* a shorted capacitor of wurtzite AlN (0001) between Si-ended CoSi2(111) electrodes, 8 cation planes thick, fluorite-type CoSi2 strained to fit the film, abrupt single-domain model: r²SCAN+rVV10 (remark: this method missed its lab check; an electrode reconstructed; includes any change in the interface's bonding) switching-induced shift of the electron injection barrier (P away from minus toward the electrode) -0.47 eV, change in electron Schottky barrier height on polarization reversal, scaled to a thick film (P away from minus toward the electrode) -0.47 eV, effective screening length of the metal–ferroelectric interface -0.015 Å
* short-circuited W(110)/Hf₀.₅Zr₀.₅O₂(001)/W(110) capacitor with a polar Pca2_1 film, 8 cation planes thick, ordered alloy, bcc W strained to fit the film, abrupt single-domain model, polarization counted from cubic fluorite, with 1/2 O removed for each outermost cation at its top interface, at the top electrode: TASK on r²SCAN+rVV10 geometries (remark: the same calculation in r2SCAN+rVV10 missed its lab check; includes any change in the interface's bonding) switching-induced shift of the electron injection barrier (P away from minus toward the electrode) 0.62 eV
* short-circuited thin-film capacitor of (001)-oriented P4mm BaTiO₃ contacted by the RuO₂ planes of two SrRuO₃(001) electrodes, 17 cation planes thick, ending in BaO, cubic perovskite SrRuO3 strained to fit the film, abrupt single-domain model, with Sr in place of all the outermost cations at its top interface, at the top electrode: PBEsol with a finer k-mesh on r²SCAN+rVV10 geometries (remark: the same calculation in r2SCAN+rVV10 missed its lab check; sensitive to spin; a band edge may be pinned at the Fermi level; includes any change in the interface's bonding) switching-induced shift of the electron injection barrier (P away from minus toward the electrode) 0.72 eV
* shorted capacitor of wurtzite Al0.67Sc0.33N (0001) on Pt(111) and under Ti-ended TiN(111), 8 cation planes thick, ordered alloy with zigzag chains of the rarer cation, fcc Pt and rock-salt TiN strained to fit the film, abrupt single-domain model, at the bottom electrode: TASK on r²SCAN+rVV10 geometries (remark: the same calculation in r2SCAN+rVV10 missed its lab check; the top electrode is strained by up to 5.6%; includes any change in the interface's bonding) switching-induced shift of the electron injection barrier (P away from minus toward the electrode) -0.37 eV